Calculations on a film of Al (111) [Fm-3m] on BaPdS₂ (110) [Cmcm], coincidence cell 2 with r2SCAN+rVV10 (remark: this method failed a lab check: work of separation) yield a work of separation W_sep of 0.610 J m-2. With r2SCAN+rVV10, we obtain for a film of KMgF₃ (100) [Pm-3m] on SiS₂ (110) [Ibam], coincidence cell 2 a work of separation W_sep of 0.186 J m-2, a smallest cross-interface atomic separation of 2.82 Å and a dipole potential step across the interface of 0.0365 eV. Calculations on a film of HfTe₃ (001) [P2₁/m] on NaCl (100) [Fm-3m] with r2SCAN+rVV10 (remark: this method failed a lab check: work of separation) yield a work of separation W_sep of 0.257 J m-2. Calculations on a film of Cu₂O (110) [Pn-3m] on La₂Zr₂O₇ (110) [Fd-3m] with r2SCAN+rVV10 yield a work of separation W_sep of 1.32 J m-2, a smallest cross-interface atomic separation of 1.80 Å and a dipole potential step across the interface of 1.43 eV.